First-principles data

At the PET-OMat-S (machine-learned potential) level, MnIr3 in Cmcm shows a volume of 13.8 Å³ per atom.
According to PET-MAD-S 1.6 (machine-learned potential), PbVS2 in P6_3/mmc, #194 (-3% biaxial strain in the (11-20) plane) has an energy relative to the unstrained cell of 18.81 meV/atom and a mean in-plane stress, positive in tension of -5.196 GPa.
According to PBEsol, La2Na2Si3O10 in I4/mmm, #139 (-2.4% biaxial strain in the (001) plane, other dimensions held) has a hole mass (harmonic mean over directions) of 1.235 m_e, an energy relative to the unstrained cell of 18.17 meV/atom and a mean in-plane stress, positive in tension of -12.15 GPa.
According to GLLB-SC, Al2Ga4SbPAs4 in C2, #5 has a calculated band gap of 1.22 eV.
According to PBEsol, GaAlAs2 in P3m1 (-1.5% biaxial strain in the (0001) plane) has a strain normal to the (0001) plane of 0.713 %.
At the MACE-MPA-0 (machine-learned potential) level, O3-VNaS2 in R-3m, #166 shows an energy relative to the R3m structure of -10.96 meV/atom.
At the revPBE level, BiPbZn2 in Pm, #6 shows a volume of 25.1 Å³ per atom.
According to PBEsol, HgMnPI in P3m1, #156 (remark: doubtful) has a density of states within about 0.2 eV of the Fermi level of 0.288 states/eV per atom and a spin polarisation near the Fermi level of 47.82 %.
At the PBE level, Sn2PbBaO6 in Pmm2, #25 (+2% biaxial strain in the (100) plane) shows a mean in-plane stress, positive in tension of 4.434 GPa.
At the PBEsol level, TiCoLa2O6 in P4/mmm, #123 shows a volume of 11.4 Å³ per atom.
According to PBE, a sheet of SnSSe (+1.5% uniaxial strain in its plane, at right angles to a shortest lattice vector) has an energy relative to the unstrained cell of 1.534 meV/atom and a uniaxial stress, positive in tension of 0.871 N/m.
At the RPBE level, zinc-blende SnC shows a calculated smallest direct gap of 0.785 eV.
According to PBEsol, Ge8Se3Te5 in Cm (+3% biaxial strain in the (001) plane) has a volume of 25.3 Å³ per atom.
According to rSCAN, BiGa in Fm-3m has a density of states within about 0.2 eV of the Fermi level of 0.564 states/eV per atom and a mean Fermi velocity of 12.81 10⁵ m/s.
At the r2SCAN level, TiScLa2O6 in Pm, #6 (remark: doubtful: it includes the strain energy of another functional's geometry) shows a formation energy of -3.60 eV per atom.
At the PBE+D3(BJ) level, VMoSSe3 in P3m1, #156 (-1% biaxial strain in the (0001) plane) shows a calculated band gap of 0.00 eV.